Simulation summary

formula & symmetry & case & functional & remark & result \\
\hline
m-HfO$_2$ & - & molybdenum replacing hafnium (Mo$_{Hf}$), charge +1, spin 1/2, about C1 symmetry, nucleus: O with 1 Mo at 2.09 Å and 3 Hf at 2.19 to 2.30 Å, 2.09 Å from the atom with the most spin & DD-PBE0 on HSE06 geometries & - & isotropic part of the ¹⁷O hyperfine tensor 0.37 MHz; ¹⁷O anisotropic HFCC A$_{aniso}$ (A∥ = A$_{iso}$ + 2A_aniso) -5.60 MHz; e²qQ/h for ¹⁷O -2.96 MHz; spin-up minus spin-down electron count in the atom's Voronoi cell 0.031 electrons \\
alpha-quartz SiO$_2$ & - & phosphorus replacing silicon (P$_{Si}$), charge 0, spin 1/2, about C2 symmetry, nucleus: O with 1 Si at 1.62 Å and 1 P at 1.67 Å, 1.67 Å from the atom with the most spin, mean of 2 alike & r²SCAN on HSE06 geometries & this charge is never the stable one; in a test radical the isotropic part was over 25% off the all-electron value & isotropic part of the ¹⁷O hyperfine tensor -151 MHz; ¹⁷O anisotropic HFCC A$_{aniso}$ (A∥ = A$_{iso}$ + 2A_aniso) -29.6 MHz \\
HfZrO4 & Pc & Al on Hf's site, polar orthorhombic phase, Hf and Zr in alternate (001) planes, charge 0, spin 1/2, about C1 symmetry, nucleus: O with 1 Hf at 2.02 Å and 2 Zr at 2.02 to 2.12 Å, 2.81 Å from the atom with the most spin & DD-PBE0 on HSE06 geometries & a lower, rearranged state exists & isotropic part of the ¹⁷O hyperfine tensor -3.01 MHz; ¹⁷O anisotropic HFCC A$_{aniso}$ (A∥ = A$_{iso}$ + 2A_aniso) -2.95 MHz; e²qQ/h for ¹⁷O -1.02 MHz; spin-up minus spin-down electron count in the atom's Voronoi cell 0.015 electrons \\
α-Al$_2$O$_3$ & R-3c & germanium–hydrogen complex (Ge$_{Al}$–H$_{i}$), charge -1, spin 1/2, about C3 symmetry, nucleus: O with 4 Al at 1.84 to 1.99 Å, 5.09 Å from the atom with the most spin, mean of 3 alike & r²SCAN on HSE06 geometries & in a test radical the isotropic part was over 25% off the all-electron value & isotropic part of the ¹⁷O hyperfine tensor -3.78 MHz; ¹⁷O anisotropic HFCC A$_{aniso}$ (A∥ = A$_{iso}$ + 2A_aniso) -0.61 MHz \\
Si2N2O & Cmc21 & O on N's site, charge -2, spin 1/2, about C1 symmetry, nucleus: O with 2 Si at 1.60 to 1.66 Å, 1.66 Å from the atom with the most spin & HSE06 hybrid DFT & this charge is never the stable one & isotropic part of the ¹⁷O hyperfine tensor -28.6 MHz; ¹⁷O anisotropic HFCC A$_{aniso}$ (A∥ = A$_{iso}$ + 2A_aniso) -4.13 MHz; e²qQ/h for ¹⁷O -4.95 MHz; nuclear quadrupole coupling asymmetry η 0.15; spin-up minus spin-down electron count in the atom's Voronoi cell 0.033 electrons; spin-up minus spin-down s occupation in the atom's PAW sphere 0.003 electrons \\
indium gallium zinc oxide InGaZnO$_4$ & P2/m & vacancy on the gallium sublattice (V$_{Ga}$), Ga and Zn ordered in rows, charge 0, spin 1/2, about C1 symmetry, nucleus: O with 1 O at 1.32 Å and 2 Zn at 2.11 to 2.15 Å, 1.32 Å from the atom with the most spin & PBEsol on HSE06 geometries & the state is in doubt & isotropic part of the ¹⁷O hyperfine tensor -24.2 MHz; ¹⁷O anisotropic HFCC A$_{aniso}$ (A∥ = A$_{iso}$ + 2A_aniso) -63.1 MHz; e²qQ/h for ¹⁷O -13.2 MHz; spin-up minus spin-down electron count in the atom's Voronoi cell 0.372 electrons \\
hafnon (HfSiO$_4$) & - & aluminum replacing silicon (Al$_{Si}$), charge +1, spin 1, about C2 symmetry, nucleus: O with 1 Si at 1.63 Å and 2 Hf at 2.13 to 2.27 Å, 2.77 Å from the atom with the most spin, mean of 2 alike & DD-PBE0 on HSE06 geometries & a lower, rearranged state exists & isotropic part of the ¹⁷O hyperfine tensor -1.94 MHz; ¹⁷O anisotropic HFCC A$_{aniso}$ (A∥ = A$_{iso}$ + 2A_aniso) -2.29 MHz; e²qQ/h for ¹⁷O -2.60 MHz; spin-up minus spin-down electron count in the atom's Voronoi cell 0.023 electrons \\
rocksalt MgO & - & hydrogen interstitial defect (H$_{i}$), charge 0, spin 1/2, about Td symmetry, nucleus: O with 1 H at 1.93 Å and 6 Mg at 2.06 to 2.19 Å, 1.93 Å from the atom with the most spin, mean of 4 alike & r²SCAN on HSE06 geometries & this charge is never the stable one; in a test radical the isotropic part was over 25% off the all-electron value & isotropic part of the ¹⁷O hyperfine tensor -90.1 MHz; ¹⁷O anisotropic HFCC A$_{aniso}$ (A∥ = A$_{iso}$ + 2A_aniso) -19.4 MHz \\
tetragonal SrTiO$_3$ & - & copper replacing titanium (Cu$_{Ti}$), charge -2, spin 1/2, about C1 symmetry, nucleus: O with 2 Ti at 1.93 to 2.03 Å and 2 Sr at 2.67 to 2.69 Å, 5.86 Å from the atom with the most spin & HSE06 hybrid DFT & some of the distortion may be the host's own & isotropic part of the ¹⁷O hyperfine tensor -2.73 MHz; ¹⁷O anisotropic HFCC A$_{aniso}$ (A∥ = A$_{iso}$ + 2A_aniso) -0.52 MHz; e²qQ/h for ¹⁷O -1.20 MHz; nuclear quadrupole coupling asymmetry η 0.13; spin-up minus spin-down electron count in the atom's Voronoi cell 0.003 electrons; integrated p spin density inside the atomic PAW sphere 0.002 electrons \\
anatase TiO2 & I41/amd & Al on Ti's site, charge +1, spin 1, about Cs symmetry, nucleus: O with 3 Ti at 1.92 to 2.00 Å, 2.78 Å from the atom with the most spin, mean of 2 alike & DD-PBE0 on HSE06 geometries & a lower, rearranged state exists & isotropic part of the ¹⁷O hyperfine tensor -3.20 MHz; ¹⁷O anisotropic HFCC A$_{aniso}$ (A∥ = A$_{iso}$ + 2A_aniso) -3.16 MHz; e²qQ/h for ¹⁷O -1.10 MHz; spin-up minus spin-down electron count in the atom's Voronoi cell 0.036 electrons \\
monoclinic ZrO$_2$ & - & germanium replacing zirconium (Ge$_{Zr}$), charge +1, spin 1/2, about C1 symmetry, nucleus: O with 1 Ge at 1.92 Å and 3 Zr at 2.26 to 2.79 Å, 2.47 Å from the atom with the most spin & r²SCAN on HSE06 geometries & in a test radical the isotropic part was over 25% off the all-electron value & isotropic part of the ¹⁷O hyperfine tensor -20.4 MHz; ¹⁷O anisotropic HFCC A$_{aniso}$ (A∥ = A$_{iso}$ + 2A_aniso) -19.1 MHz \\
bixbyite In$_2$O$_3$ & Ia-3 & nitrogen–nitrogen complex (N$_{O}$–N$_{O}$), charge +1, spin 1/2, about C2 symmetry, nucleus: O with 4 In at 2.11 to 2.24 Å, 2.92 Å from the atom with the most spin, mean of 2 alike & HSE06 hybrid DFT & rough, as it's sensitive to the k-mesh & isotropic part of the ¹⁷O hyperfine tensor 2.08 MHz; ¹⁷O anisotropic HFCC A$_{aniso}$ (A∥ = A$_{iso}$ + 2A_aniso) -1.24 MHz \\